formula & system & theory & remark & result \\
\hline
reaction Rh(MeCp)* + O* → Rh* + cyclo[C(CH3)(O)CHCHCHCH]* on Rh(211) & - & harmonic transition-state theory on RPBE//rev-vdW-DF2 & the saddle is only one stage's, and another may be higher; a much lower path may exist; DFT didn't follow the whole path & 200 °C forward rate constant per site at unit coverages, log10(k/s⁻¹) -11.0; 300 °C forward rate constant per site at unit coverages, log10(k/s⁻¹) -6.8; 400 °C forward rate constant per site at unit coverages, log10(k/s⁻¹) -3.9; base-10 logarithm of the per-site reverse rate constant in s⁻¹ at 300 °C and unit coverages 5.2 \\
dissociation of adsorbed MoF$_2$ into adsorbed MoF and F on N-precovered Mo(110) (8.0 N atoms per nm²) & simulation cell of 1.12 nm² in the surface plane & harmonic transition-state theory on optB88-vdW//rev-vdW-DF2 & the same calculation in rev-vdW-DF2 missed its lab check on clean surfaces' barriers; the surface itself rearranges; only an estimate, as no saddle converged & log10 of the forward rate constant in s⁻¹ at 200 °C 9.8; log10 of the forward rate constant in s⁻¹ at 300 °C 10.3; log10 of the forward rate constant in s⁻¹ at 400 °C 10.7; base-10 logarithm of the per-site reverse rate constant in s⁻¹ at 300 °C and unit coverages 12.8 \\
formation of cyclo[CH$_2$CH$_2$CH$_2$CH$_2$CH$_2$CH]* and H* from cyclo[CH$_2$CH$_2$CH$_2$CH$_2$CH$_2$CH$_2$]* on the Ru(0001) facet & - & harmonic transition-state theory on rev-vdW-DF2 & this method missed its lab check on barriers & log10 of the forward rate constant in s⁻¹ at 200 °C 6.7; log10 of the forward rate constant in s⁻¹ at 300 °C 7.8; log10 of the forward rate constant in s⁻¹ at 400 °C 8.5; base-10 logarithm of the per-site reverse rate constant in s⁻¹ at 300 °C and unit coverages 6.4; common logarithm of the reaction probability per molecule striking the surface from the gas at 300 °C -1.3 \\
CH$_3$CHC(O)CHCHCHCH(a) → CH$_3$CHC(O)CHCHCHC(a) + H(a) on the Ir(111) facet & - & harmonic transition-state theory on RPBE//rev-vdW-DF2 & - & log10 of the forward rate constant in s⁻¹ at 200 °C 8.4; log10 of the forward rate constant in s⁻¹ at 300 °C 9.2; log10 of the forward rate constant in s⁻¹ at 400 °C 9.8; base-10 logarithm of the per-site reverse rate constant in s⁻¹ at 300 °C and unit coverages 7.8 \\